Computed values

r2SCAN+rVV10 gives face-centered cubic Ag(110)/rhombohedral NaHF2(01-12) (remark: this method failed a lab check: work of separation) a work of separation of 0.313 J/m².
r2SCAN+rVV10 gives hexagonal Mg(10-11)/cubic LaPd3(110) a work of separation of 2.97 J/m², a shortest distance across of 2.53 Å and a contact potential of -0.365 eV.
r2SCAN+rVV10 gives zircon-type HfSiO4(100)/monoclinic Gd3BiO3(001) a work of separation of 0.745 J/m², a shortest distance across of 2.36 Å and an interface dipole of 0.983 eV.
r2SCAN+rVV10 gives trigonal BaMg2Sb2(0001)/tetragonal SnO2(100) a work of separation of 1.10 J/m², a shortest distance across of 1.95 Å and an interface dipole of -2.04 eV.